Calculated properties

## Ta₈AlGaGe₂ (P422)
rSCAN results
remark: doubtful: it includes the strain energy of another functional's geometry
mixing energy relative to Ta₄AlGe and Ta₄GaGe in the I422 structure: -0.192 meV per atom